First-principles data

PBEsol predicts that trigonal Cd3HgTe4 (No. 156) (+0.5% equibiaxial strain in (0001)) has an average volume per atom of 35 Å3/atom.